Simulation summary

orthorhombic YScGe2(010) surface (#26), 11.1 Å thin film by r²SCAN => work function 3.5 eV
hexagonal WNi2(10-10) surface (#191), 3.5 Å thin film by r²SCAN => magnetic moment 0.6 μB/atom
tetragonal NiCuZnAl (#99) by HISS => calculated band gap 0.0 eV
orthorhombic PtAuAg2(110) surface (#25), 9.2 Å thin film by GGA-PBEsol (remark: doubtful) => density of states within about 0.2 eV of the Fermi level 0.390 states/eV per atom
rhombohedral Y4Ir2Pd (#166) by vdW-DF-C09 (remark: doubtful: it includes the strain energy of another functional's geometry) => formation energy -0.8 eV/atom
monoclinic Sr2Mn2SnO8(110) surface (#12), 5.2 Å thin film by HSE => electron affinity 3.0 eV
monoclinic TlSbP2S6 (#4), substitutional Cd on the Tl site, 1/4 substitution by AM05 => net spin moment of the cell 1 μB, largest spin moment on one atom 0.628 μB
tetragonal Y4Rh3Au (#123), neutral Au vacancy, 32-atom host supercell by r2SCAN+SOC => density of states within about 0.4 eV of the Fermi level 0.548 states/eV per atom